Ca3 S5 Tm2 [R-3m]; PBE (remark: 4f moments left out); net magnetization 0.00 μB/atom
F12 Li2 Ni3 [P2]; r2SCAN; net magnetization 0.00 μB/atom
Mg1 S4 Tb2 [C2/m]; r²SCAN+rVV10 (remark: 4f moments left out); net magnetization 0.00 μB/atom
KTlTe2 [I-4]; r²SCAN+rVV10; net magnetization 0.00 μB/atom
FrIF [R-3m]; r²SCAN+rVV10; net magnetization 0.00 μB/atom
TlLuF4 [P3121]; HSE06; net magnetization 0.00 μB/atom
Ba1 Bi2 [P2_1/m]; r²SCAN+rVV10; net magnetization 0.00 μB/atom
Ca1 La1 Ni1 Si2 [C2/m]; r2SCAN; net magnetization 0.00 μB/atom
B4 V1 W1 [P6_3mc]; r2SCAN; net magnetization 0.00 μB/atom
H4 Mg1 Mn2 [Fd-3m]; r2SCAN; net magnetization 0.78 μB/atom
AcSeF [P4/nmm]; r²SCAN+rVV10; net magnetization 0.00 μB/atom
In3 Li1 Yb2 [P3m1]; r2SCAN; net magnetization 0.00 μB/atom